{"formula": "hexagonal SrMg2", "sg": "P6_3/mmc, No. 194", "xc": "r2SCAN meta-GGA", "DOS near EF (about ±0.4 eV) [states/eV per atom]": 0.652}